Q: What does RPBE give for a single adatom of Mo on Co(0001) with one quarter of its top-layer sites taken by Pb (remark: not checked against measurements; the adatom is metastable, as it's lower once it enters or rearranges the surface; the added element's arrangement is assumed)?
A: The hopping barrier along the easiest diffusion direction is 1.010 eV and the adatom–surface atom exchange barrier, E_ex is 0.984 eV.

Task: estimate the r2SCAN+rVV10 result for a single Rh adatom on the Rh_0.75Al_0.25 surface alloy on Rh(111) (alloyed in the top layer only) (remark: not checked against measurements; the slab's magnetism may be an artefact; the added element's arrangement is assumed).
Answer: hopping barrier along the easiest diffusion direction 0.317 eV

Q: What does RPBE give for a single Ru adatom on Ir(111) with both in-plane lattice constants reduced by 3% (remark: not checked against measurements)?
A: The hopping barrier along the easiest diffusion direction is 0.186 eV.

Q: What does r2SCAN+rVV10 give for a single F atom adsorbed on Cu(111) (remark: this method missed its lab check on barriers)?
A: The hopping barrier along the easiest diffusion direction is 0.118 eV.

Q: What does PBEsol give for a single adatom of W on Ru(0001) with one quarter of its top-layer sites taken by Al (remark: not checked against measurements; the added element's arrangement is assumed)?
A: The hopping barrier along the easiest diffusion direction is 1.609 eV.

Q: What does r2SCAN+rVV10 give for a single adatom of Ru on Mo(110) with one quarter of its top-layer sites taken by Ni (remark: not checked against measurements; the program warned about an electronic state; the added element's arrangement is assumed)?
A: The hopping barrier along the easiest diffusion direction is 0.796 eV.

Task: estimate the r2SCAN+rVV10 result for a single Mo adatom on one layer of pseudomorphic Pd on W(110) (remark: not checked against measurements; functionals disagree on its spin; the added element's arrangement is assumed).
Answer: hopping barrier along the easiest diffusion direction 0.250 eV